First-principles data

- Rb3LuBr5Cl in P1: PBEsol vt (polycrystal) 1.123 km s⁻¹, Debye temperature from elastic constants 111.8 K
- monoclinic Ba2ZnO2BrCl in Cm, #8: MACE-MPA-0 (machine-learned potential) vt (polycrystal) 1.616 km s⁻¹, Debye temperature from elastic constants 183.8 K